First-principles data

HfTeS [C2/m], temperature: 600, bands: hse06, doping: 20 | Boltzmann transport with scattering in proportion to the density of states (r2SCAN's bands fitted to HSE06's, with spin-orbit coupling) | Seebeck coefficient α with DOS-proportional scattering at an n-type carrier density of 10²⁰ cm⁻³ and 600 K: 102 uV/K | thermopower at p = 10²⁰ cm⁻³ and T = 600 K with a scattering rate proportional to the density of states: 139 uV/K